First-principles data

1. O9Sr3W2 [C2/c, monoclinic]: r2SCAN meta-GGA bulk modulus 107 GPa
2. BaLa2O2 [I4/mmm, tetragonal]: r2SCAN meta-GGA volume 34.0 Å³/atom
3. AlCaH24Ir2ReY4 [P3m1, trigonal]: r2SCAN meta-GGA density 5.05 g/cm³, energy above competing phases 27 meV/atom, cohesive energy 3.56 eV/atom
4. CaO4Ta2 [Pbcm, orthorhombic]: HSE06 hybrid DFT volume 12.5 Å³/atom